DFT results

compound, symmetry, theory, total (electronic + ionic) dielectric constant
monoclinic CsTlBi2S4, Pm, r²SCAN+rVV10, 44.6